Calculated properties

PtSnS (space group Pca2_1), (100) surface plane, d_slab = 6.1 Å; HSE06; computed bandgap 1.48 eV
WFe3Si2 (space group P4/mmm); r2SCAN; electronic density of states near the Fermi level (within about 0.4 eV) 0.487 states/eV per atom
Zn2TaN3 (space group Cmc21), (100) surface, 14.6 Å film; MACE-MPA-0 (machine-learned potential); surface energy γ 0.90 J m⁻²
Pb4CdS5 (space group Immm), neutral native lead interstitial, 30-atom simulation cell, with respect to the elemental phases; PBEsol; energy of formation 2.16 eV
Sn4S5 (space group I4/m), neutral S vacancy (5-fold site), 36-atom cell; PBEsol; electronic density of states near the Fermi level (within about 0.4 eV) 0.336 states/eV per atom
HfTa2Ge2 (space group P4/mbm); PET-MAD-S 1.6 (machine-learned potential); Hill shear modulus 80.21 GPa; E_VRH 205.4 GPa; single-crystal elastic constant C11 252.8 GPa; single-crystal elastic constant C12 110.3 GPa; single-crystal elastic constant C13 103.3 GPa; single-crystal elastic constant C33 264.8 GPa
KSrRhH6 (space group F-43m), (110) surface plane, d_slab = 8.1 Å; HSE06; film thickness (nucleus to nucleus) 7.628 angstrom; smallest interatomic separation 1.633 angstrom
CuHg2GaTe4 (space group I-4), neutral Te vacancy, 32-atom cell, from the pure elements; r²SCAN+SOC (remark: doubtful: it includes the strain energy of another functional's geometry); energy of formation 1.90 eV
CoTeI, neutral iodine monovacancy in a sheet, 36-atom simulation cell, with respect to the elemental phases; r2SCAN; energy of formation 1.75 eV
2H-VSe2 (space group P63/mmc), sheet, 2 layers; r²SCAN+D3(BJ)-ATM; energy of cleavage 0.33 J m⁻²
MgCuP (space group P63mc), (11-20) surface, 5.9 Å film; LDA (remark: doubtful: it includes the strain energy of another functional's geometry); surface energy γ 1.07 J m⁻²
CsLaSTe (space group R3m), Y substituting for La, 1 in 13; SOGGA; substitution energy 0.21 eV
InGa6AlP8 (space group P1), neutral Al-on-Ga antisite (site 5 of 6), 32-atom cell, from the pure elements; MACE-MPA-0 (machine-learned potential); energy of formation -0.06 eV
Co4Pt5Ni (space group P4/mmm); GAM; electronic density of states near the Fermi level (within about 0.2 eV) 1.128 states/eV per atom; spin polarisation in the vicinity of the Fermi level -72.22 %; maximum spin magnetic moment on a single atom 2.099 μ_B
Mo2VSnS8 (space group P3m1), indium substitutional on molybdenum (site 1 of 2), 1/6 substitution; r²SCAN+rVV10; electronic density of states near the Fermi level (within about 0.4 eV) 0.246 states/eV per atom; spin polarisation in the vicinity of the Fermi level 6.61 %; maximum spin magnetic moment on a single atom 1.104 μ_B
Mn2FeGa (space group Fm-3m); HSE12; electronic density of states near the Fermi level (within about 0.2 eV) 0.380 states/eV per atom; spin polarisation in the vicinity of the Fermi level -32.07 %; maximum spin magnetic moment on a single atom 3.707 μ_B
Ti2NAs (space group P6_3/mmc); r2SCAN; lattice parameter along the a axis 3.194 angstrom; c lattice constant 11.61 angstrom
Hf2Sb (space group I4/mmm), (001) surface plane, d_slab = 14.2 Å; PBEsol; work function Φ 4.16 eV
FeCo5Ga6 (space group C2/m), Si substituting for Ga (next to 6 Co and 2 Fe), 1 in 12; WC; electronic density of states near the Fermi level (within about 0.4 eV) 0.569 states/eV per atom
KCrO2 (space group P6_3/mmc); TM (remark: not the ground state); maximum spin magnetic moment on a single atom 2.829 μ_B
Rb2TlP (space group Amm2); M06; computed bandgap 1.21 eV
alpha-Nb2C (space group Pnma), (010) surface plane, d_slab = 6.1 Å; r2SCAN; work function Φ 3.40 eV
Ta2Ru3Pd3 (space group Pmmm), In substituting for Pd (next to 2 Pd, 6 Ru and 4 Ta), 1 in 12; LDA (remark: doubtful: it includes the strain energy of another functional's geometry); substitution energy 0.50 eV
Ru2Ni3Cu2 (space group R3m); PBEsol; electronic density of states near the Fermi level (within about 0.2 eV) 1.237 states/eV per atom; spin polarisation in the vicinity of the Fermi level -16.85 %; maximum spin magnetic moment on a single atom 0.354 μ_B